DFT results

According to GGA-PBE, a sheet of Hf3SnS4Se2Te2 has an energy of mixing from Sn2S2SeTe and Hf2S2SeTe as such sheets of 13.37 meV/atom.

At the GGA-PBE level, a sheet of HfSnS2SeTe shows an energy of mixing from Sn2S2SeTe and Hf2S2SeTe as such sheets of 12.31 meV/atom.